zinc-blende GaAs in F-43m, Se on As's site next to Zn on Ga's site, charge 0, atom: As with 1 Zn at 2.42 Å and 3 Ga at 2.43 to 2.44 Å, 2.4 Å from the defect by r2SCAN meta-GGA → net Bader charge on As in the ground state -0.68 e, Δq_Bader(As) relative to the pristine bulk -0.01 e
zincblende AlAs in F4̄3m, #216, vacancy on the Al sublattice neighboring the H interstitial, charge -2, atom: As with 1 H at 1.51 Å and 3 Al at 2.46 Å, 1.5 Å from the defect by r2SCAN meta-GGA → net Bader charge on As in the ground state -1.23 e, Δq_Bader(As) relative to the pristine bulk 0.76 e